Calculated properties

| Compound | Space group | System | Theory | Result |
|---|---|---|---|---|
| Y3Ni2Ag3 | P-62m | +2% biaxial strain in the (0001) plane | PET-OMAD-S (machine-learned potential) | E$_{strained}$ − E$_{unstrained}$ 4.896 meV atom⁻¹; half-trace of the in-plane stress tensor (compression negative) 2.003 GPa |
| Y$_{3}$PdAg$_{2}$ | P4/mmm | - | MS-PBEl | mean density of states in a window of roughly ±0.2 eV centred on E$_{F}$ 0.677 states/eV per atom |